Simulation summary

With PBE, we obtain for a Si substitutional on Al (next to 1 N) in GaAl3N3P (P3m1, No. 156) (substituted fraction x = 1/12) a substitution energy E_sub of 0.76 eV. With LDA, we obtain for Cs4PBr (R-3m, No. 166) a density of states within about 0.4 eV of the Fermi energy of 0.273 states/eV per atom.